DFT results

According to DFT (LDA), a (11-20) thin film of ordered In0.5Ga0.5N (film thickness ~8 Å, plane indexed on the ordered lattice) has an E_vac − E_VBM of 5.68 eV.
According to DFT-HSE06, an ultrathin sheet of hexagonal HfS2 (P63mc) (thickness 1 layer) has an E_vac − E_VBM of 6.93 eV.
According to LAK, the (100) surface of Pb6S5Se (C2/m) (19.2 Å film) has an E_vac − E_VBM of 4.56 eV.
At the r²SCAN+D3(BJ)-ATM level, the (10-10) surface of Al5GaAs6 (P31m) (18.2 Å film) shows an E_vac − E_VBM of 5.50 eV.
According to rSCAN, the orthorhombic In2GaP3 (010) surface (Imm2) (t_film = 18.2 Å) has an E_vac − E_VBM of 5.35 eV.
At the DFT-PBEsol level, the trigonal ordered Ga0.5Al0.5Sb (11-20) surface (P3m1) (t_film = 4.3 Å) shows an E_vac − E_VBM of 5.23 eV.
According to DFT-r2SCAN, the tetragonal BeZnSnGeP4 (100) surface (I-4) (t_film = 13.5 Å) has an E_vac − E_VBM of 5.14 eV.
At the DFT-PBE level, the (100) surface of MgCoO2 (Pmn21) (9.8 Å film) (remark: not the ground state) shows an E_vac − E_VBM of 3.94 eV.
At the HSE06@PBE level, an ultrathin sheet of monoclinic Bi2Sb2SeTe5 (Pm) (thickness 1 layer) (remark: doubtful) shows an E_vac − E_VBM of 5.32 eV.
According to PBE0@PBE, a sheet of W2SSe3 (P2/m) (1 layer) (remark: doubtful) has an E_vac − E_VBM of 5.96 eV.
At the revPBE level, the (100) surface of Si3GeSn2 (Imm2) (8.2 Å film, hydrogen-capped) shows an E_vac − E_VBM of 4.45 eV.
According to PBE+D3(BJ), the trigonal Al3P2As (11-20) surface (P3m1) (t_film = 5.9 Å) has an E_vac − E_VBM of 5.42 eV.
According to r²SCAN+rVV10, an ultrathin sheet of rhombohedral Bi2SSe2 (R-3m) (3-layer-thick film) has an E_vac − E_VBM of 5.71 eV.
According to HSE06@PBE, the (110) surface of AlSb (F-43m) (13.1 Å film) has an E_vac − E_VBM of 5.13 eV. Experiment gives the (110) surface of AlSb (F-43m) an ionisation energy of 5.22 eV (single crystal, (110) face, 2e+17 carriers per cm³, 300 K, p-type, photoemission threshold).
According to DFT-HSE06, a neutral Sn monovacancy (V_Sn) in a sheet of ZrSnSe4 (36-atom simulation cell) has an E_vac − E_VBM of 6.52 eV.
At the DFT-PBE level, the trigonal Ga3PAs2 (11-20) surface (P3m1) (t_film = 5.9 Å) shows an E_vac − E_VBM of 5.16 eV.
At the DFT (LDA) level, an ultrathin sheet of monoclinic ordered SnS1.5Se0.5 (Cm) (thickness 1 layer) (remark: doubtful) shows an E_vac − E_VBM of 6.39 eV.
At the DFT (LDA) level, the tetragonal YOCl (100) surface (P4/nmm) (t_film = 3.9 Å) shows an E_vac − E_VBM of 7.37 eV.
At the DFT-PBEsol level, a (110) thin film of ZrSnS4 (slab thickness ca. 8 Å, Miller indices {100} in the underlying cubic lattice, Se substitution at the outermost S positions) shows an E_vac − E_VBM of 6.06 eV.
According to DFT-HSE06, the monoclinic Sn2Sb2SeTe4 (010) surface (Cm) (t_film = 12.2 Å) has an E_vac − E_VBM of 4.48 eV.
At the DFT-r2SCAN level, the diamond cubic Si (111) surface (15.7 Å thick hydrogen-passivated film) shows an E_vac − E_VBM of 4.88 eV.
According to HSE06@PBE, the tetragonal ordered Mg0.5Zn0.5O (110) surface (P4/mmm) (t_film = 10.5 Å) has an E_vac − E_VBM of 5.80 eV.
At the DFT-HSE06 level, an ultrathin sheet of rhombohedral GeBiSbTe4 (R3m) (thickness 1 layer) (remark: doubtful) shows an E_vac − E_VBM of 5.28 eV.
At the DFT-HSE06 level, the monoclinic RuAs4 (010) surface (P21/c) (t_film = 7.6 Å) shows an E_vac − E_VBM of 5.06 eV.
According to r²SCAN+rVV10, a sheet of SnSO4 (Pnma) (2 layers) has an E_vac − E_VBM of 8.39 eV.
According to HSE06@PBE, the trigonal Cd2ZnTe3 (11-20) surface (P3m1) (t_film = 9.2 Å) has an E_vac − E_VBM of 5.76 eV.
According to PBE+D3(BJ), a sheet of HfZr2SnS8 (Cm) (1 layer) has an E_vac − E_VBM of 6.47 eV.
At the DFT-PBEsol level, the trigonal GaAlPSb (11-20) surface (P3m1) (t_film = 4.1 Å) shows an E_vac − E_VBM of 5.47 eV.
According to DFT-PBE, the arsenopyrite FeAsS (100) surface (t_film = 10.4 Å) (remark: doubtful) has an E_vac − E_VBM of 4.84 eV.
At the DFT-HSE06 level, a sheet of HfPtSe4 shows an E_vac − E_VBM of 5.61 eV.
At the DFT-PBE level, the rhombohedral ordered Cd0.5Zn0.5O (11-20) surface (R3m) (t_film = 3.4 Å) shows an E_vac − E_VBM of 5.54 eV.
At the HSE06@PBE level, the trigonal GaAl2AsSb2 (11-20) surface (P3m1) (t_film = 6.4 Å) shows an E_vac − E_VBM of 5.28 eV.